DFT results

## aluminum nitride (AlN), B_Al-Ca_Al, charge +1, spin 1, about C1 symmetry, nucleus: Al with 4 N at 1.86 to 1.91 Å, 4.52 Å from the atom with the most spin
DFT-HSE06 results
quadrupole coupling eQVzz/h of ²⁷Al: 6.75 MHz
field-gradient asymmetry η: 0.58
net spin on the atom (in its Voronoi cell): -0.004 electrons
net s spin on the atom (in its PAW sphere): -0.003 electrons
net p spin on the atom (in its PAW sphere): -0.006 electrons
net d spin on the atom (in its PAW sphere): 0.003 electrons